| formula | space group | case | method | remark | result |
|---|---|---|---|---|---|
| La5IrGa2 | Pbam | - | r2SCAN meta-GGA | - | DOS near E_F (about ±0.4 eV) 0.983 states/eV per atom |
| Cr2LaSi2C | P4/mmm | neutral La monovacancy, 24-atom simulation cell | HSE06 hybrid DFT | doubtful: the cells may be in different spin or electronic states, so their differences needn't come from the stated change | DOS near E_F (about ±0.4 eV) 0.284 states/eV per atom |
| Pt2SnNbS8 | C2/m | neutral S monovacancy (site 3 of 4), 24-atom simulation cell | r2SCAN+rVV10 | - | DOS near E_F (about ±0.4 eV) 0.307 states/eV per atom |
| Sc4AgCu2Ga | R-3m | - | MS-B86bl | - | DOS near E_F (about ±0.4 eV) 0.719 states/eV per atom |
| AuBa2 | I4/mmm | neutral Ba self-interstitial, 27-atom simulation cell | r2SCAN meta-GGA | - | DOS near E_F (about ±0.4 eV) 0.896 states/eV per atom |
| HfZrSe3 | R-3 | - | DFT (PBEsol) | - | DOS near E_F (about ±0.4 eV) 0.455 states/eV per atom; ΔE_mix vs. R-3 Hf2Se3 and R-3 Zr2Se3 1.455 meV atom⁻¹ |
| Al3NiCo2 | P4/mmm | - | vdW-DF-cx | - | DOS near E_F (about ±0.4 eV) 0.546 states/eV per atom |
| CuPd3SrB | P6/mmm | neutral Pd monovacancy, 36-atom simulation cell | r2SCAN meta-GGA | - | DOS near E_F (about ±0.4 eV) 0.302 states/eV per atom |
| Ge8SiC | Imm2 | Sb atom occupying a Si lattice site, on 1 of 5 sublattice sites | r2SCAN meta-GGA | - | DOS near E_F (about ±0.4 eV) 0.104 states/eV per atom |
| Al3GaPSb3 | R3m | neutral Ga monovacancy, 32-atom simulation cell | optB88-vdW | - | DOS near E_F (about ±0.4 eV) 0.284 states/eV per atom |
| Hg2PoTe | P4/mmm | - | r2SCAN meta-GGA | - | DOS near E_F (about ±0.4 eV) 0.552 states/eV per atom |
| Au2PdHf | Pmmn | neutral antisite Hf on the Au sublattice, 32-atom simulation cell | DFT (PBEsol) | - | DOS near E_F (about ±0.4 eV) 0.453 states/eV per atom |
| RuCo6 | R-3m | Fe substituting for Co (site 3 of 3), 16.7% Fe | SOGGA | - | DOS near E_F (about ±0.4 eV) 1.296 states/eV per atom; DOS spin polarization near E_F -36.58 %; cell spin magnetic moment 9.964 Bohr magnetons; max. atomic spin moment m_s 2.437 Bohr magnetons |
| W5Nb3 | Im-3m | neutral W monovacancy (next to 8 W), 32-atom simulation cell | HSE03 | - | DOS near E_F (about ±0.4 eV) 0.604 states/eV per atom |
| TaW3S7Se | Pm | neutral Se-on-W antisite (next to 5 S and 1 Se), 24-atom cell | rVV10 | - | DOS near E_F (about ±0.4 eV) 0.395 states/eV per atom |
| Sc3SiC | Pm-3m | Sn atom occupying a Si lattice site, on 1 of 8 sublattice sites | r2SCAN+rVV10 | - | DOS near E_F (about ±0.4 eV) 0.416 states/eV per atom |
| LTO NiLa2O4 | - | Pb atom occupying a La lattice site, doped with 12.5% lead | optB86b-vdW | - | DOS near E_F (about ±0.4 eV) 0.218 states/eV per atom; DOS spin polarization near E_F -29.22 % |
| L10 CuAu | - | Zn atom occupying a Cu lattice site, on 1 of 16 sublattice sites | mBEEF | - | DOS near E_F (about ±0.4 eV) 0.282 states/eV per atom |
| V6MoAl | Amm2 | Si substituting for Al, 1 in 4 | r2SCAN meta-GGA | - | DOS near E_F (about ±0.4 eV) 1.044 states/eV per atom |
| NiAs-type CuSn | - | As atom occupying a Cu lattice site, doped with 6.25% arsenic | r2SCAN+D3(BJ) | - | DOS near E_F (about ±0.4 eV) 0.336 states/eV per atom |
| Ti3NbO8 | C2/m | Hf atom occupying a Ti lattice site (site 1 of 2), on 1 of 12 sublattice sites | HSE12 | doubtful: the cells may differ in a second way, such as a distortion that only some of them made, so their differences needn't come from the stated change | DOS near E_F (about ±0.4 eV) 0.228 states/eV per atom |
| Zn9Mg2Ca | C2/m | Al atom occupying a Zn lattice site (site 2 of 3), on 1 of 27 sublattice sites | DFT-LDA | - | DOS near E_F (about ±0.4 eV) 0.280 states/eV per atom |
| Al4Co2TaTi | Pmm2 | neutral Ti monovacancy, 32-atom simulation cell | optB86b-vdW | - | DOS near E_F (about ±0.4 eV) 0.620 states/eV per atom |
| Ga2Ir2Fe2TiZr | P-4m2 | - | DFT (PBEsol) | - | DOS near E_F (about ±0.4 eV) 0.355 states/eV per atom |
| Si4C3Ge | Amm2 | Sb substituting for Ge, 1 in 4 | DFT (PBEsol) | - | DOS near E_F (about ±0.4 eV) 0.108 states/eV per atom |
| NiPt2Ta | Pmmn | - | DFT (PBEsol) | - | DOS near E_F (about ±0.4 eV) 0.549 states/eV per atom |
| Ag5MgCa | I-4m2 | - | BEEF-vdW | - | DOS near E_F (about ±0.4 eV) 0.376 states/eV per atom |
| Ru2LaSb2 | Cmme | - | HSE06 hybrid DFT | - | DOS near E_F (about ±0.4 eV) 0.458 states/eV per atom |
| Ag2Te2O7 | Imma | Nb substituting for Te (site 2 of 2), 1 in 8 | r2SCAN meta-GGA | - | DOS near E_F (about ±0.4 eV) 0.330 states/eV per atom |
| B2 AlIr | - | Zn atom occupying an Ir lattice site, on 1 of 16 sublattice sites | HSE06 hybrid DFT | - | DOS near E_F (about ±0.4 eV) 0.112 states/eV per atom |
| NiGeP3 | Cc | - | HSEsol | - | DOS near E_F (about ±0.4 eV) 0.254 states/eV per atom |
| Ga3BNAs3 | P1 | neutral As monovacancy (next to 4 Ga), 32-atom simulation cell | DFT (PBEsol) | - | DOS near E_F (about ±0.4 eV) 0.161 states/eV per atom |